Ga2O3 (space group R-3c), corundum-type structure, in shear on (0001) along [2-1-10], other stresses relaxed; GGA-PBEsol (remark: not checked against measurements); critical engineering shear strain at the stress peak 15.8 %
indium phosphide (space group P63mc, hexagonal), wurtzite structure, in shear on (10-10) along [-12-10], other stresses relaxed; r²SCAN (remark: not checked against measurements); critical engineering shear strain at the stress peak 28 %
Ru2Al3 (space group I4/mmm), Os2Al3-type structure, in shear on (001) along [010], other stresses relaxed; r²SCAN (remark: not checked against measurements); critical engineering shear strain at the stress peak 22.9 %
rhodium aluminide (space group Pm-3m, cubic), in shear on (110) along [1-11], other stresses relaxed; r²SCAN (remark: not checked against measurements); critical engineering shear strain at the stress peak 28 %